Simulation summary

| formula | symmetry | theory | remark | formation energy [eV/atom] |
|---|---|---|---|---|
| CoFe2Ge | #216 | WC | doubtful: it includes the strain energy of another functional's geometry | -0.16 |
| SrPt2GaGe | P4/nmm | DFT-r2SCAN | - | -0.90 |
| PbZrCu2Au4Te8 | #38 | GAM | doubtful: it includes the strain energy of another functional's geometry | 0.00 |
| Pd3AsSe | #12 | PET-OMAD-S (machine-learned potential) | - | -0.27 |
| TlHg | #221 | PET-OMat-S (machine-learned potential) | - | -0.03 |
| Pt2CoFe | #8 | SevenNet-l3i5 (machine-learned potential) | - | -0.18 |
| In6AlN7 | R3m | DFT-r2SCAN | - | -0.24 |
| AlNb5 | #65 | DFT-PBEsol | - | -0.11 |
| ScRuNiSi2 | I-4m2 | DFT-PBEsol | - | -0.84 |
| GaCa4P | #123 | PET-OMat-S (machine-learned potential) | - | -0.60 |
| Ag3InAl2Se6 | I-4 | OFR2 | doubtful: it includes the strain energy of another functional's geometry | -0.58 |
| Al2Cu8PtCo3 | #6 | DFT-r2SCAN | doubtful: it includes the strain energy of another functional's geometry | -0.03 |
| BiSn3In | #11 | DFT-PBEsol | - | 0.01 |
| Cr2Mg2O7 | #12 | DFT-PBEsol | - | -2.21 |
| Ti3VIn2 | Amm2 | AM05 | doubtful: it includes the strain energy of another functional's geometry | -0.09 |
| AlB2P2As | #5 | r2SCAN+SOC | doubtful: it includes the strain energy of another functional's geometry | -0.27 |